1. monoclinic HfO2, Co_Hf center, charge 0, spin 5/2, about C1 symmetry, nucleus: O with 1 Co at 1.85 Å and 2 Hf at 2.09 to 2.16 Å, 1.85 Å from the atom with the most spin: PBEsol on HSE06 geometries (remark: a lower, rearranged state exists) isotropic hyperfine parameter a for ¹⁷O -15.5 MHz, oxygen-17 anisotropic hyperfine constant b, defined by A∥ = a + 2b 3.43 MHz, quadrupolar coupling constant χ of oxygen-17 -1.39 MHz, atomic spin population (Voronoi partitioning) 0.393 electrons
2. α-quartz SiO2 (P3221, No. 154), Au_i center, charge 0, spin 1/2, about C1 symmetry, nucleus: O with 2 Si at 1.61 to 1.62 Å, 3.1 Å from the atom with the most spin: DD-PBE0 on HSE06 geometries (remark: this charge is never the stable one) isotropic hyperfine parameter a for ¹⁷O -10.7 MHz, oxygen-17 anisotropic hyperfine constant b, defined by A∥ = a + 2b -1.91 MHz, quadrupolar coupling constant χ of oxygen-17 -5.60 MHz, atomic spin population (Voronoi partitioning) 0.019 electrons